compound  system  functional  remark  thermodynamic energy threshold E_thr at 0 K [eV]
gas-phase dissociative ionization e⁻ + AlCl2(dmae) → AlCl2 + dmae⁺ (rearranged) + 2 e⁻  dmae: 2-dimethylaminoethoxo  CCSD(T)//ωB97X-D3(BJ)  not checked against measurements  10.91